Computed values

compound  symmetry  case  theory  volume [Å³/atom]
Rh2Al3In3  Pmc21  at 2 GPa  DFT (PBEsol)  17.7